According to PBEsol on r2SCAN geometries, Mg impurity in osmium [P63/mmc] (remark: the same calculation in r2SCAN missed its lab check on differences between solutes) has an equilibrium activation energy of diffusion by vacancies, from its most stable site of 6.33 eV.
At the PBEsol on r2SCAN geometries level, dissolved Sc in Hf [P63/mmc] (remark: the same calculation in r2SCAN missed its lab check on differences between solutes) shows an equilibrium activation energy of diffusion by vacancies, from its most stable site of 3.30 eV.